Simulation summary

vdW-DF2 run on In4TeSe2S [P3m1], neutral In vacancy (site 2 of 4), 32-atom supercell (remark: doubtful: the moment doesn't fit the electron count, so bands are partly filled on this k-mesh) finished: total magnetic moment per cell = 0.555 μB, maximum spin magnetic moment on a single atom = 0.064 μB